Compound, Case, Method, Remark, Result
amorphous SiO2 with 4.1 Si-CH3 per nm², "tetrakis(ethylmethylamido)hafnium adsorbed, 1.45 nm² cell", r²SCAN+rVV10, one patch of a glass that a learned potential made; the slab may have a lower form, minimum adsorbate–surface H–H distance 2.14 angstrom; Bader charge of the adsorbate 0.02 e
AlN(0001) (3 NH2 + 1 NH3 on every four surface Al atoms) with the surface product of N-H* + MoOCl4 → N-MoOCl3* + HCl, "H2 adsorbed, in-plane cell area 1.00 nm²", r²SCAN+rVV10, the polar slab has an unscreened field; the precursor's own reaction is doubtful, minimum adsorbate–surface H–H distance 2.36 angstrom
"amorphous MoO3 with 4.1 OH per nm² (a model of molybdenum's native oxide), carrying the product of Ru(chd)(CO)3 → Ru(chd)(CO)2* + CO", "H2 adsorbed, in-plane cell area 1.46 nm²", r²SCAN+rVV10, one patch of a glass that a learned potential made; the precursor's own reaction is doubtful, minimum adsorbate–surface H–H distance 1.89 angstrom; Bader charge of the adsorbate 0.02 e
bare Cu(111) slab, "H2O adsorbed on a full inhibitor layer of 1,3-dimethylimidazol-2-ylidene (bound by IMe → C5H7N2* + ½ H2; 3.4 per nm²), in-plane cell area 1.48 nm²", r²SCAN+rVV10, -, minimum adsorbate–surface H–H distance 1.87 angstrom; Bader charge of the adsorbate -0.04 e
"amorphous Si3N4 with 4.3 NH2 and 4.3 NH per nm², carrying the product of RuCpEt(CO)2 → RuC9H10O2* (with new covalent bonds)", "H2 adsorbed, in-plane cell area 1.16 nm²", r²SCAN+rVV10, one patch of a glass that a learned potential made; the reference surface relaxed to a lower form; the slab has a lower form, minimum adsorbate–surface H–H distance 2.50 angstrom; Bader charge of the adsorbate -0.01 e